Computed values

GeSiSb2Cl2 (No. 25), fixed GeSiBi2Cl2 cell / r2SCAN+D3(BJ) / mean nearest-neighbour (NN) spacing 2.456 Å / average of the 2 shortest interatomic distances from the Sb site 2.596 Å